When Si2GeO6 [#5] is calculated with HSE06@PBE, the computed largest spacing between adjacent energy levels near the Fermi level is 6.476 eV and the computed E_gap (HOMO-LUMO) is 6.476 eV.
When a neutral O vacancy (next to 2 Nb) in K2TaNbO6 [P4/mmm] (30-atom cell) is calculated with DFT (PBEsol) (remark: doubtful), the net spin magnetisation per cell is 0.409 μB and the max. atomic spin moment ms is 0.117 μB.
When a (111) slab of L12 Ni3Pt (8.3-Å-thick slab) is calculated with DFT (PBEsol), the nearest-neighbor distance averaged over all atoms is 2.505 Å, the z_max − z_min of the slab's atomic positions is 6.254 Å and the minimum distance between any two atoms is 2.487 Å.
When CsTlTiF6 [#156] is calculated with HSE06 hybrid DFT, the computed bandgap is 5.28 eV.
When a (100) slab of alpha-diplatinum silicide (9.8-Å-thick slab) is calculated with SevenNet-l3i5 (machine-learned potential) (remark: doubtful), the γ_surf is 1.13 J/m2.
We ran revPBE+D3(BJ) on SnSSe [#156] and found that its volume per atom is 23.5 Å^3/atom.
When N-site C (C_N) (next to 3 Mo and 3 Ta) in TaMo3N4 [#187] (doped with 6.25% carbon) is calculated with DFT (PBEsol) (remark: doubtful: the cells may differ in a second way, such as a distortion that only some of them made, so their differences needn't come from the stated change), the average of the 6 shortest interatomic distances from the doping site is 2.167 Å.
We ran RPBE on Pd3Sb2Se2 [#12] and found that its formation energy is -0.33 eV per atom.
When AgCuS2 [#14] is calculated with PET-OMat-S (machine-learned potential) (remark: doubtful: it relaxed to a cell whose proportions differ from the given one's by over 8%; without LO-TO splitting), the maximum zone-center phonon frequency (no LO-TO splitting) is 334 cm-1.
When B substituting for C in magnesite (MgCO3) [R-3c] (25% B) is calculated with DFT (PBE), the a-axis length is 4.688 Å, the length of lattice vector c is 15.29 Å, the average of the 3 shortest interatomic distances from the doping site is 1.375 Å and the relative change in mean atomic volume is 0.883 %.
We ran DFT (PBE) on O-site N (N_O) in Cu2CaO2 [#141] (doped with 25% nitrogen) (remark: doubtful: the moment doesn't fit the electron count, so bands are partly filled on this k-mesh) and found that its computed largest spacing between adjacent energy levels near the Fermi level is 1.175 eV and its computed E_gap (HOMO-LUMO) is 0.000 eV.
When a (001) slab of Al2SiO5 [#63] (4.5-Å-thick slab) is calculated with MACE-MPA-0 (machine-learned potential), the γ_surf is 1.74 J/m2.
We ran PET-MAD-S 1.6 (machine-learned potential) on the (001) surface of rock-salt YS [Fm-3m] (11.1 Å film) and found that its γ_surf is 0.60 J/m2.
When ZnIn2Te3Se [Cm] is calculated with PBE+D3(BJ), the hole conductivity effective mass (directional harmonic mean) is 0.172 m₀ and the enthalpy of mixing ΔH_mix from the I-42m end members ZnIn2Se4 and ZnIn2Te4 is 7.686 meV/atom.
We ran DFT (PBEsol) on ordered Cd0.25Hg0.25Zn0.5S [#6] and found that its mean separation ⟨d⟩ between sulfur and its 4 closest neighbors is 2.430 Å.
When CaCdF4 [Pmmn] is calculated with HSE06@PBE, the computed largest spacing between adjacent energy levels near the Fermi level is 6.211 eV and the computed E_gap (HOMO-LUMO) is 6.211 eV.
We ran DFT (PBE) on a (11-20) slab of CuSi2P3 [#156] (7.5-Å-thick slab) and found that its γ_surf is 0.53 J/m2.
When Pb3STe2 [#139] is calculated with r2SCAN meta-GGA, the CBM effective mass is 0.19 m₀.
We ran PET-OMAD-S (machine-learned potential) on neutral Si on the Ge site (Si_Ge) in Pt3NiGeSi3 [#6] (32-atom supercell, referenced to the pure elements) and found that its E_form is -0.49 eV.
When a (001) slab of B20 cobalt monosilicide [#198] (11.0-Å-thick slab) is calculated with DFT (PBEsol), the γ_surf is 2.27 J/m2.
When a (11-20) slab of CdAl2HfO6 [#164] (3.4-Å-thick slab) is calculated with DFT (PBE), the computed bandgap is 2.84 eV.
When a neutral native Bi interstitial (Bi_i) in Ge2BiSbTe5 [#1] (36-atom supercell, referenced to the pure elements) is calculated with r2SCAN+SOC (remark: doubtful: it includes the strain energy of another functional's geometry), the E_form is 0.60 eV.
When CdGePAs [#160] is calculated with r2SCAN meta-GGA, the density of states within about 0.2 eV of the Fermi energy is 0.314 states/eV per atom.
When cubic aluminum nitride [#216] is calculated with HSE06@PBE, the computed largest spacing between adjacent energy levels near the Fermi level is 4.617 eV and the computed E_gap (HOMO-LUMO) is 4.617 eV. Measurements on AlN (F-43m) find a band gap of 5.34 eV (zinc blende, indirect).